Simulation summary

Q: What does r2SCAN+rVV10, for the best-conducting or the mean polarisation give for KTaNbO5 (space group Amm2)?
A: The energy of the lowest plasmon for the best-conducting or the mean polarisation is 2.10 eV.

Q: What does r2SCAN, for the best-conducting or the mean polarisation give for Al4CuPt2 (space group R-3m, no. 166)?
A: The energy of the lowest plasmon for the best-conducting or the mean polarisation is 2.35 eV.

Q: What does PBEsol, for the best-conducting or the mean polarisation give for AlC2SiTi4 (space group P-6m2, no. 187) (wavelength: 532, thickness: 10)?
A: The energy of the lowest plasmon for the best-conducting or the mean polarisation is 16.63 eV.

Task: estimate the r2SCAN, for the best-conducting or the mean polarisation result for BaIn6Ge2 (space group P4/mmm).
Answer: energy of the lowest plasmon for the best-conducting or the mean polarisation 11.38 eV

Q: What does r2SCAN+rVV10, for the best-conducting or the mean polarisation give for Bi3Pt2 (space group P63/mmc, no. 194)?
A: The energy of the lowest plasmon for the best-conducting or the mean polarisation is 15.67 eV.

Q: What does PBEsol, for the best-conducting or the mean polarisation give for BaNaP2Pt2 (space group P-6m2, no. 187) (wavelength: 532, thickness: 10) (remark: above a zero of ε1 at 1.25 eV that is too damped to count)?
A: The energy of the lowest plasmon for the best-conducting or the mean polarisation is 12.21 eV.

Q: What does r2SCAN+rVV10, for the best-conducting or the mean polarisation give for SrTlIn2 (space group P4/mmm)?
A: The energy of the lowest plasmon for the best-conducting or the mean polarisation is 10.77 eV.

Q: What does PBEsol, for the best-conducting or the mean polarisation give for Ge2Li3MgPt2 (space group R3m, no. 160) (wavelength: 633, thickness: 10)?
A: The energy of the lowest plasmon for the best-conducting or the mean polarisation is 2.39 eV.

Q: What does PBEsol, for the best-conducting or the mean polarisation give for PtAlGe (space group F-43m) (wavelength: 633, thickness: 10)?
A: The energy of the lowest plasmon for the best-conducting or the mean polarisation is 17.31 eV.

Q: What does r2SCAN+rVV10, for the best-conducting or the mean polarisation give for BaCu5AgP2 (space group P4/mmm)?
A: The energy of the lowest plasmon for the best-conducting or the mean polarisation is 12.43 eV.

Q: What does r2SCAN+rVV10, for the best-conducting or the mean polarisation give for ZrCl (space group P-3m1)?
A: The energy of the lowest plasmon for the best-conducting or the mean polarisation is 6.62 eV.

Task: estimate the r2SCAN, for the best-conducting or the mean polarisation result for GaMgPd2 (space group Fm-3m, no. 225).
Answer: energy of the lowest plasmon for the best-conducting or the mean polarisation 13.03 eV

Task: estimate the r2SCAN+rVV10, for the best-conducting or the mean polarisation result for Ca3Ga2Ge (space group Cmcm).
Answer: energy of the lowest plasmon for the best-conducting or the mean polarisation 12.46 eV

Q: What does r2SCAN, for the best-conducting or the mean polarisation give for niobium monoxide (space group Pm-3m, no. 221)?
A: The energy of the lowest plasmon for the best-conducting or the mean polarisation is 6.78 eV.

Q: What does r2SCAN, for the best-conducting or the mean polarisation give for B6Hf2Mo (space group R-3m, no. 166) (remark: above a zero of ε1 at 1.85 eV that is too damped to count)?
A: The energy of the lowest plasmon for the best-conducting or the mean polarisation is 22.80 eV.

Task: estimate the r2SCAN, for the best-conducting or the mean polarisation result for Bi2BrISr2 (space group P4/nmm, no. 129).
Answer: energy of the lowest plasmon for the best-conducting or the mean polarisation 2.71 eV

Q: What does PBEsol, for the best-conducting or the mean polarisation give for BiNa2Sn (space group P4/mmm, no. 123) (wavelength: 633, thickness: 10)?
A: The energy of the lowest plasmon for the best-conducting or the mean polarisation is 3.12 eV.

Q: What does r2SCAN, for the best-conducting or the mean polarisation give for Bi2SrZn (space group I4/mmm, no. 139) (wavelength: 677, thickness: 10) (remark: above a zero of ε1 at 1.56 eV that is too damped to count)?
A: The energy of the lowest plasmon for the best-conducting or the mean polarisation is 12.46 eV.

Task: estimate the r2SCAN, for the best-conducting or the mean polarisation result for BiCu (space group Pmma, no. 51).
Answer: energy of the lowest plasmon for the best-conducting or the mean polarisation 13.38 eV

Task: estimate the r2SCAN, for the best-conducting or the mean polarisation result for P16Th12Y3 (space group Im-3m, no. 229).
Answer: energy of the lowest plasmon for the best-conducting or the mean polarisation 1.37 eV

Task: estimate the r2SCAN+rVV10, for the best-conducting or the mean polarisation result for Cl5Hg4Zr (space group Amm2, no. 38) (wavelength: 633, thickness: 10).
Answer: energy of the lowest plasmon for the best-conducting or the mean polarisation 3.20 eV and photon energy at which transitions between bands give an ε2 of 1 for the best-conducting or the mean polarisation 0.73 eV

Task: estimate the r2SCAN+rVV10, for the best-conducting or the mean polarisation result for HgS2Ta (space group R-3m, no. 166) (remark: above a zero of ε1 at 1.00 eV that is too damped to count).
Answer: energy of the lowest plasmon for the best-conducting or the mean polarisation 18.76 eV

Q: What does PBEsol, for the best-conducting or the mean polarisation give for SrMg2Cd (space group Fm-3m) (wavelength: 633, thickness: 10)?
A: The energy of the lowest plasmon for the best-conducting or the mean polarisation is 9.69 eV.

Task: estimate the PBEsol, for the best-conducting or the mean polarisation result for Nb2SiB2 (space group P4/mbm) (wavelength: 633, thickness: 10) (remark: above a zero of ε1 at 1.23 eV that is too damped to count).
Answer: energy of the lowest plasmon for the best-conducting or the mean polarisation 22.12 eV